First-principles data

Compound & observed & Functional & Calculated electronic band gap [eV] \\
\hline
1T-TiS$_{2}$ & optical gap = 0.7 eV (C6, 298 K, Ti1+xS2, x near 0) & DD-r²SCANH & 0.44 \\